Calculated properties

SnPt₂S₂Te₃Se, isolated sheet, uniaxial Δa/a_0 = +2.4%, with a the shortest lattice vector / r2SCAN / a 6.755 Å / length of lattice vector b 6.618 Å / average nearest-neighbor distance 2.536 Å / vertical height h between the lowest and highest atoms 3.184 Å / min. S–1NN distance 2.411 Å / distance from S to its farthest first-shell neighbor 2.593 Å